{"formula": "W2SSe2Te", "sg": "#8", "xc": "MACE-MPA-0+D3(BJ) (machine-learned potential)", "formation energy [eV per atom]": -0.53}
{"formula": "Ba2ZrTiO6", "sg": "#38", "xc": "PBE+U", "mean electron effective mass [electron masses]": 0.63}
{"formula": "AuInS2", "sg": "P3m1", "xc": "PBE", "density [g/cm³]": 5.868, "mean distance to the nearest neighbour [Å]": 2.491, "lattice constant a [Å]": 4.180, "mean distance from the S site to its 4 nearest neighbours [Å]": 2.611}
{"formula": "CoNiSi4", "sg": "#123", "case": "ε_[100] = -2.25%, uniaxial", "xc": "PBE", "volume [Å³ per atom]": 12.9}